Calculated properties

LiFeO2 (space group Pmmn); r2SCAN+U; net magnetization: 0.00 μB/atom